First-principles data

Task: estimate the PBEsol ΔSCF on r2SCAN+rVV10 geometries result for a C atom (bonded to H and 2 C, and to Al of the surface) of intact adsorbed MgCp2 on amorphous Al2O3 with a surface OH density of 7.2 nm⁻² (adsorption density 0.90 nm⁻²) (remark: its lab check passed, but had no case like this; one small patch, and a learned potential made the glass; the surface is metastable, as it has a lower form; partly dissociated, with a bond stretched by over 18%; a bond of the surface opens).
Answer: C 1s core-level binding energy (CLBE, from the surface's pre-adsorption vacuum level, aligned to one measured peak) 288.48 eV